First-principles data

crystal & symmetry & case & functional & remark & result \\
\hline
CsCu4RbS8V2 & Pm & - & LC-ωPBE & - & Debye temperature from elastic constants 209.3 K \\
F6KSb & Fm-3m & - & HLE16 & - & average electronic part of the relative permittivity 1.512; zero-frequency electronic refractive index (directional average) 1.230; birefringence (ne − no) 0.000 \\
BaMgO2 & P3121 & - & r2SCAN & - & min. optical phonon freq. at Γ (imag. as negative) 85.07 1/cm; average electronic part of the relative permittivity 3.401; zero-frequency electronic refractive index (directional average) 1.844; birefringence (ne − no) 0.021 \\
Al5As5GaSb & P3m1 & - & HSE06 & - & calculated energy gap 0.9 eV \\
Br2Cl2CsGeRb & I4mm & - & LDA & - & harmonic average of the effective mass of holes over crystal directions 0.107 m0; ω_max(Γ) of the simulation cell 214.8 1/cm; Voigt–Reuss–Hill shear modulus 6.18 GPa; VRH Young's modulus 17.04 GPa; stiffness matrix element C11 51.91 GPa; stiffness matrix element C12 3.66 GPa \\
CdLiRbS2 & P3m1 & - & PBEsol+D3(BJ) & - & effective mass of electrons 0.20 m0 \\
H6HgRuSr & R3m & - & OFR2 & doubtful & effective mass of electrons 1.99 m0 \\
AuPd2Zn3 & P4/mmm & under biaxial strain of +0.5% in the (001) plane & HSE06 & without LO-TO splitting & maximum zone-center phonon frequency (no LO-TO splitting) 194 1/cm \\
O4ScTa & I-4m2 & - & HSE06 & - & calculated smallest valence-to-conduction band gap at the same k-point 3.970 eV \\
Al4As3In2P3 & P3m1 & - & r²SCANh & - & calculated energy gap 2.2 eV \\
Al2AuTi3 & P4/mmm & - & HSE06 & - & calculated energy gap 0.0 eV \\
Bi2HgInP2 & Pm & - & PBEsol & - & Debye temperature from elastic constants 151.5 K \\
CdZn3S4 & R3m & at 6 GPa & PBEsol+U & - & atomic volume 19 Å³/atom \\
BrCaNSr & R-3m & - & LDA & - & calculated smallest valence-to-conduction band gap at the same k-point 2.098 eV \\
BiTe2Ti & P-6m2 & - & rSCAN & - & D(E) averaged from about 0.2 eV below to about 0.2 eV above EF 0.412 states/eV per atom; mean magnitude of the group velocity on the Fermi surface 5.422 10⁵ m/s; spin polarization P close to the Fermi level 33.79 %; largest local magnetic moment (spin contribution) 0.650 μB \\
ordered RuSi0.5Ge1.5 & P3m1 & - & PBEsol & - & atomic volume 16 Å³/atom \\
AlLi2 & Cmcm & - & OFR2 & - & formation enthalpy -0.2 eV/atom \\
YZn2Zr & P4/mmm & - & HSE06 & - & calculated energy gap 0.0 eV \\
pseudocubic Si3P4 & P-43m & - & PBEsol on HSE06 bands+SOC & - & isotropically averaged electron mobility μe at 300 K 300.9 cm²/(V s); average electron mobility in the strained plane at 300 K 300.9 cm²/(V s); μn (300 K, normal to strain plane) 300.9 cm²/(V s); directionally averaged hole mobility at 300 K 122.7 cm²/(V s); mean μp within the strained plane at T = 300 K 122.7 cm²/(V s); μh (300 K, perpendicular to the strained plane) 122.7 cm²/(V s) \\
O3SbSc & C2/m & - & PBEsol & - & atomic volume 14 Å³/atom \\
AuBrRb2 & R3m & - & r2SCAN & - & harmonic average of the effective mass of holes over crystal directions 3.050 m0 \\
O4SnZr & P-421m & m/n superlattice, m = 2, n = 2 & r2SCAN & - & ρ 6.061 g/cm^3; average nearest-neighbor distance 2.072 Å; lattice constant a 4.813 Å; lattice parameter c 6.479 Å; mean Sn–neighbor distance (6 nearest neighbors) 2.072 Å; mean Zr–neighbor distance (6 nearest neighbors) 2.104 Å \\
ordered Sn0.5Si0.5Se2 & P-1 & - & HSE06+D3(BJ) & - & atomic volume 22 Å³/atom \\
CoInIrLu & F-43m & - & PBEsol+DMFT & - & largest local d moment surviving at long times in the paramagnet 0.378 μB; largest instantaneous d-shell moment m_inst 1.482 μB; quasiparticle mass renormalization 1.747 \\